PbHf<sub>7</sub>O<sub>15</sub> in P2<sub>1</sub> by r2SCAN -> bulk modulus 166 GPa
Sr<sub>23</sub>SiO<sub>24</sub> in Pm by r2SCAN -> bulk modulus 84 GPa
Ni<sub>3</sub>Cr<sub>2</sub>Te<sub>4</sub> in P4<sub>2</sub>/m by r2SCAN -> bulk modulus 54 GPa
Sc<sub>2</sub>HfN<sub>3</sub> in P-3m1 by r2SCAN+rVV10 -> bulk modulus 237 GPa
BeAlO<sub>2</sub>(OH) in R3m by r2SCAN+rVV10 -> bulk modulus 183 GPa
Fe<sub>5</sub>Ge<sub>4</sub> in I4/m by r2SCAN -> bulk modulus 113 GPa
AuGe7V16O48 in P1 by r2SCAN+U -> bulk modulus 181 GPa
CaY<sub>5</sub>Si<sub>6</sub>Te<sub>18</sub> in P1 by r2SCAN+rVV10 -> bulk modulus 25 GPa
Sc<sub>3</sub>Hf<sub>6</sub>Co<sub>8</sub> in I4/mmm by r2SCAN -> bulk modulus 116 GPa
MgPt in P63/mmc by r2SCAN -> bulk modulus 131 GPa
NiHfTiO5 in Pnma by r2SCAN+U -> bulk modulus 174 GPa
Li<sub>8</sub>Sr<sub>8</sub>Mg<sub>2</sub>Ga<sub>8</sub>Al<sub>13</sub>SiN<sub>31</sub> in P1 by r2SCAN -> bulk modulus 128 GPa
CrNb<sub>5</sub>O<sub>6</sub> in P4/mmm by r2SCAN -> bulk modulus 240 GPa
Y3Fe3Sc2O12 in Ia-3d by r2SCAN+U -> bulk modulus 159 GPa
ScAl<sub>7</sub>O<sub>12</sub> in R3c by r2SCAN -> bulk modulus 242 GPa
Ir10Pt2Au16Be10Cd2Al5 in I4/m by r2SCAN -> bulk modulus 180 GPa
La<sub>2</sub>Th<sub>2</sub>O<sub>7</sub> in Fd-3m by r2SCAN+rVV10 -> bulk modulus 136 GPa
CuAlP<sub>4</sub> in P2<sub>1</sub>/c by r2SCAN -> bulk modulus 87 GPa
CsCl-type LaTl by r2SCAN+rVV10 -> bulk modulus 55 GPa
Mn<sub>3</sub>Pd in Pmmm by r2SCAN -> bulk modulus 102 GPa
Ti<sub>3</sub>Hg<sub>2</sub>B<sub>4</sub> in P-3m1 by r2SCAN -> bulk modulus 156 GPa
Na<sub>2</sub>Yb<sub>2</sub>Th<sub>5</sub> in P-3m1 by r2SCAN+rVV10 -> bulk modulus 29 GPa
ScTa2C3 in R3m by r2SCAN -> bulk modulus 261 GPa
Ca5Ti2N6 in C2/m by r2SCAN -> bulk modulus 89 GPa
HfTi<sub>2</sub>WC<sub>4</sub> in P6<sub>3</sub>/mmc by r2SCAN -> bulk modulus 289 GPa
Cs6Ga12Ge13Si4Sb5 in F-43m by r2SCAN+rVV10 -> bulk modulus 52 GPa
MgZrRh<sub>2</sub> in Fm-3m by r2SCAN -> bulk modulus 163 GPa
MgHgTe<sub>2</sub> in Pmc2<sub>1</sub> by r2SCAN+rVV10 -> bulk modulus 40 GPa
Pt<sub>7</sub>Ge in I4mm by r2SCAN -> bulk modulus 232 GPa
Fe<sub>3</sub>Pd in Fm-3m by r2SCAN -> bulk modulus 179 GPa
La<sub>2</sub>BC in C2/m by PBEsol -> bulk modulus 37 GPa
Sr3SnH2 in Cmcm by r2SCAN+rVV10 -> bulk modulus 31 GPa